Simulation summary

Q: What does r2SCAN on r2SCAN+rVV10 geometries give for an Al atom (in C2H6Al; bonded to 2 C, and to 2 O of the surface) of reacted AlMe3 (split into C2H6Al (on O) and CH3 (on Al)) on a-Al$_2$O$_3$ functionalized with OH at 7.2 groups/nm² (at a coverage of 0.90/nm²) (remark: one small patch, and a learned potential made the glass; the surface is metastable, as it has a lower form; other products may be lower)?
A: The Bader charge of Al (ground state) is 2.35 e, the Bader charge of Al (with the core hole, counting its charge) is 2.51 e and the adsorbate's gain of Bader electrons with the core hole (which overstates the charge transfer) is 0.27.